First-principles data

hydroxylated α-cristobalite SiO$_{2}$(101) (single silanols, 4.9 OH/nm²), O atom (in a molecule with no bond to the surface; bonded to H and C; accepting 2 H bonds from O, donating an H bond to O) of intact adsorbed BuOH, adsorption density 0.61 nm⁻² by PBEsol ΔSCF on r²SCAN+rVV10 geometries (remark: not checked against measurements) -> core-level O 1s binding-energy shift (relative to O bonded to H and C in gaseous BuOH) 0.11 eV
atomistic model 4 of SiO$_{2}$ on the (001) surface of silicon, O atom (bonded to 2 Si at 1.63 to 1.64 Å with an angle of 127°; 7.4 Å into the amorphous SiO2 from the interface) in a stack by HSE06 ΔSCF (remark: atoms' shifts narrowly missed their lab check; one small model of the interface) -> oxygen 1s binding energy minus its average over the interior of the amorphous SiO$_{2}$ layer 0.07 eV
bare (100)-oriented silicon surface with asymmetric dimers in a primitive (2×2) pattern, O atom (bonded to C, and to Si of the surface) of intact adsorbed acetylacetone (enol), adsorption density 0.85 nm⁻² by PBEsol ΔSCF on r²SCAN+rVV10 geometries (remark: not checked against measurements; at best metastable, as a reacted form is lower) -> shift in oxygen 1s binding energy from that of oxygen bonded to carbon in acetylacetone vapor -0.33 eV
amorphous Al$_{2}$O$_{3}$ sandwiched between Mo(110) electrodes with 6.2 additional O atoms/nm², O atom (bonded to 3 Al at 1.77 to 2.07 Å; 1.7 Å from the defect's centre; 3.1 Å into the amorphous Al2O3 from the electrode's outer plane) at an O vacancy (3.9 Å into the amorphous Al2O3 from the electrode's outer plane) in a stack by r²SCAN ΔSCF (remark: atoms' shifts narrowly missed their lab check; one small model of the interface; the stack has a lower, rebuilt form; includes a wider rearrangement of the stack) -> O 1s binding energy shift with respect to the same atom without the defect 1.31 eV
amorphous InGaZnO4 of low density (5.24 g/cm³), O atom (neighbours In at 2.13 Å (which has 5 O), In at 2.15 Å (6 O), In at 2.16 Å (6 O)), defect-free, quenched sample 2 by r²SCAN ΔSCF (remark: not checked against measurements; a learned potential made the glass) -> O 1s chemical shift in binding energy, referenced to the average of all O sites in the defect-free film -0.62 eV
hydroxylated monoclinic HfO2(-111), with 2.3 terminal OH and 2.3 bridging OH per nm², O atom (in Cl2HHfO; bonded to H and Hf, and to Hf of the surface) of the adsorbed product of the step O-HfCl3* + H2O → O-HfCl2(OH)* + HCl (earlier: HfCl4 binds at O-H and loses Cl as HCl), coverage 0.76 per nm² by r²SCAN ΔSCF on r²SCAN+rVV10 geometries (remark: not checked against measurements; the product may have lower forms) -> O 1s binding energy shift relative to O bonded to 2 H in gas-phase H$_{2}$O -3.00 eV, initial-state component of the O 1s binding energy shift with respect to O coordinated by 2 H atoms in gaseous H$_{2}$O 0.30 eV, final-state relaxation contribution to the O 1s chemical shift from oxygen bonded to 2 hydrogen atoms in the free H$_{2}$O molecule -3.30 eV
amorphous In-Ga-Zn oxide (In:Ga:Zn = 4:2:3), O atom (neighbours Ga at 1.93 Å (which has 5 O), Zn at 2.02 Å (5 O), In at 2.24 Å (6 O), In at 2.26 Å (6 O)), defect-free, quenched sample 2 by r²SCAN ΔSCF (remark: not checked against measurements; a learned potential made the glass) -> O 1s chemical shift in binding energy, referenced to the average of all O sites in the defect-free film -0.35 eV
amorphous In-Ga-Zn oxide (In:Ga:Zn = 3:1:1), O atom (neighbours In at 2.14 Å (which has 6 O), In at 2.19 Å (6 O), In at 2.21 Å (6 O), In at 2.35 Å (5 O); 3.03 Å from the defect) at interstitial H (charge -1; as H on metal; nearest metals In at 1.7 Å, In at 2.1 Å, In at 3.1 Å, In at 3.5 Å and Ga at 4.0 Å) by LAK ΔSCF on r²SCAN geometries (remark: not checked against measurements; a learned potential made the glass; usually not the lowest form at this charge; includes a lasting rearrangement of the glass; without the cell's charged background, about 0.2 eV higher per unit of positive charge) -> O 1s chemical shift in binding energy, referenced to the average of all O sites in the defect-free film -0.64 eV
HfO$_{2}$/Si(001) interface, O atom (bonded to 1 Si at 1.66 Å and 2 Hf at 2.17 to 2.48 Å; 1.0 Å into the amorphous HfO2 from the interface) in a stack by r²SCAN ΔSCF on HSE06 geometries (remark: atoms' shifts narrowly missed their lab check; one small model of the interface) -> oxygen 1s binding energy minus its average over the interior of the amorphous HfO$_{2}$ layer 0.79 eV
amorphous indium-zinc oxide (1:5 In:Zn), O atom (neighbours Zn at 1.89 Å (which has 3 O), Zn at 1.94 Å (3 O), Zn at 1.99 Å (4 O), In at 2.23 Å (6 O); 3.45 Å from the defect) at an O vacancy (charge +2; the missing O was bonded to 4 Zn; nearest metals Zn at 2.1 Å, Zn at 2.5 Å, Zn at 2.6 Å, Zn at 2.7 Å and Zn at 3.7 Å) by r²SCAN ΔSCF (remark: not checked against measurements; a learned potential made the glass; includes a lasting rearrangement of the glass; without the cell's charged background, about 0.2 eV higher per unit of positive charge) -> O 1s chemical shift in binding energy, referenced to the average of all O sites in the defect-free film 0.67 eV
bare Co(0001) surface, O atom (bonded to 3 Co of the surface) of the adsorbed product of the step MoO2Cl2 → MoOCl2* + O*, adsorption density 1.19 nm⁻² by r²SCAN ΔSCF on r²SCAN+rVV10 geometries (remark: not checked against measurements; the product may have lower forms) -> O 1s XPS chemical shift referenced to O bonded to Mo in the free MoO$_{2}$Cl$_{2}$ molecule after addition of the adsorbate-free surface's work function -4.19 eV, initial-state O 1s chemical shift referenced to Mo-bonded O in the free MoO$_{2}$Cl$_{2}$ molecule, after adding the surface's pre-adsorption work function -0.94 eV, O 1s final-state shift (screening part only) vs. Mo-bonded O in MoO$_{2}$Cl$_{2}$(g), after adding the adsorbate-free surface work function -3.25 eV
tetragonal SnO, vacancy-H pair (v$_\text{Sn}$–H$_\text{i}$), charge -1, atom: O with 1 H at 0.97 Å and 3 Sn at 2.29 to 2.34 Å, 1.0 Å from the defect by HSE06 ΔSCF on r²SCAN geometries (remark: such values missed their lab check) -> ΔBE(O 1s) vs. defect-free bulk 1.34 eV